Computed values

Crystal, Space group, System, Functional, Result
KBePO4, Pna21, at 300 K, DFT-r2SCAN, median phonon group velocity (heat-carrying modes) 2.5 km s⁻¹
KGaP4O12, #12, temp. 300 K, DFT-r2SCAN, median group velocity of heat-carrying phonons along the direction of lowest thermal conductivity 1.3 km s⁻¹; median relaxation time of heat-carrying phonons along the lowest-κ direction 2.4 ps
LuNbO4, C2/m, at 300 K, DFT-r2SCAN, "median velocity of phonons carrying heat along the best-conducting direction 2.4 km s⁻¹; median phonon lifetime (heat-carrying modes, κ_max direction) 2.2 ps"
YBO2Se, #36, temp. 300 K, DFT-r2SCAN, median velocity of phonons carrying heat along the best-conducting direction 3.7 km s⁻¹
MgMo2O7 (magnesium dimolybdate), #14, temp. 300 K, DFT-r2SCAN, median group velocity of heat-carrying phonons along the direction of lowest thermal conductivity 1.2 km s⁻¹; median relaxation time of heat-carrying phonons along the lowest-κ direction 5.6 ps
BaPdO3, #185, temp. 300 K, DFT-r2SCAN, median group velocity of heat-carrying phonons along the direction of lowest thermal conductivity 1.7 km s⁻¹
Ge3Sb4O12, #220, temp. 300 K, DFT-r2SCAN, median phonon group velocity (heat-carrying modes) 2.3 km s⁻¹
RbLi2Ga2(BO3)3, #13, temp. 600 K, DFT-r2SCAN, "median velocity of phonons carrying heat along the best-conducting direction 1.7 km s⁻¹; median phonon lifetime (heat-carrying modes, κ_max direction) 2.3 ps"
SrSO4 (strontium sulphate), #181, temp. 600 K, DFT-r2SCAN, median group velocity of heat-carrying phonons along the direction of lowest thermal conductivity 2.2 km s⁻¹
Mn(SO4)2 (manganese disulfate), #12, temp. 300 K, r²SCAN+U+rVV10, "median velocity of phonons carrying heat along the best-conducting direction 4.2 km s⁻¹; median phonon lifetime (heat-carrying modes, κ_max direction) 3.2 ps"
Zn4B6O13, I-43m, at 600 K, DFT-r2SCAN, median phonon group velocity (heat-carrying modes) 4.3 km s⁻¹
Cu2CoF6, Cc, at 300 K, r²SCAN+U, median phonon group velocity (heat-carrying modes) 2.0 km s⁻¹
CaMoN3, #12, temp. 600 K, DFT-r2SCAN, "median velocity of phonons carrying heat along the best-conducting direction 2.7 km s⁻¹; median phonon lifetime (heat-carrying modes, κ_max direction) 1.9 ps"
Rb2CuV2O4(PO4)2, #14, temp. 300 K, DFT-r2SCAN, median phonon group velocity (heat-carrying modes) 1.4 km s⁻¹
EuB2O4, Pbcn, at 300 K, DFT-r2SCAN, median group velocity of heat-carrying phonons along the direction of lowest thermal conductivity 1.6 km s⁻¹
Pb2(BO3)Br, #150, temp. 300 K, DFT-r2SCAN, median group velocity of heat-carrying phonons along the direction of lowest thermal conductivity 0.89 km s⁻¹